Formula  Space group  Case  Method  Result
ordered GaTe0.75S0.25  P3m1  P(S), 1/4 substitution  PBE+D3(BJ)  energy of substitution 1.24 eV
Cd3S2Se  P3m1  Br substituting for Se (site 1 of 2), 1 in 6  GGA-PBE  computed max. energy gap near E_F 0.729 eV; computed energy gap between occupied and unoccupied states 0.000 eV